| Crystal | Space group | Case | Method | Calculated band gap [eV] | measured |
|---|---|---|---|---|---|
| AuCuO | Cmme | - | PBE+U | 0.45 | - |
| S₃Sb₂ | - | free-standing 2D crystal, +1.6% uniaxial strain along a shortest lattice vector | HSE06@PBE | 1.15 | - |
| SnBiSbTe4 | - | sheet | PW91 | 0.70 | - |
| ordered Ge₁.₅Si₁.₅N₄ | P-6 | +2% uniaxial strain along [0001] | PBE+D3(BJ) | 3.19 | - |
| PbS₃Ti | R3m | - | DFT-LDA | 0.00 | - |
| CCrS | Pmn2₁ | - | DFT-LDA | 0.00 | - |
| cubic perovskite AgO₃Ta | - | on the lattice of KTaO3 | HSE06@PBE | 3.26 | - |
| orthorhombic perovskite NaO₃Ta | Pnma | +1% uniaxial strain along [001] | DFT (PBE) | 2.58 | unstrained NaO3Ta (orthorhombic perovskite, Pnma): band gap = 4.0 eV |
| Bi₂O₂Se | I4/mmm | at 1.5 GPa | HSE06@PBE | 1.15 | - |
| ordered Rb₀.₆Na₀.₄Br | I4/mmm | +3% biaxial strain in the (001) plane | HSE06 hybrid DFT | 4.87 | - |
| HfO₈Sn₃ | Pmmm | - | HSEsol | 2.93 | - |
| chalcopyrite AgGaSe2 | I-42d | - | WC | 0.16 | band gap = 1.83 eV (direct) |
| ordered Al₀.₂₅In₀.₂₅Ga₀.₅Sb | Pm | -0.8% biaxial strain in the (001) plane | DFT (PBE) | 0.00 | - |
| GeMoSi | Cmmm | - | DFT (PBE) | 0.00 | - |
| BaO₆PbZr₂ | Pmm2 | at 2.5 GPa | DFT (PBEsol) | 3.32 | - |
| Cd3ZnSe4 | P-43m | - | mBJ | 2.12 | - |
| AlInO₆Zn₃ | R3m | +2% biaxial strain in the (0001) plane | DFT (PBE) | 1.27 | - |
| Cd₃SeTe₂ | P3m1 | - | GW (G₀W₀@PBE) | 0.99 | - |
| CdF₄Pb | P4/mmm | +3% uniaxial strain along [110], other dimensions held | PW91 | 2.86 | - |
| IrCoGe | P63/mmc | at 3 GPa | DFT (PBEsol) | 0.00 | - |
| MnNiPdPt | Pmmm | +1.8% shear strain between [001] and [100] | DFT-LDA | 0.00 | - |
| ScGaN2 | R-3m | on the lattice of ScInN2 | PBE0 | 2.54 | - |
| C₂SiZr | P3m1 | P3m1 order with 25% unlike pairs | DFT (PBEsol) | 0.24 | - |
| delta-MoN | P63mc | -3% uniaxial strain along [0001] | r2SCAN meta-GGA | 0.00 | unstrained MoN (hexagonal, ordered, P63mc): band gap = 0 eV (a metal, no gap) |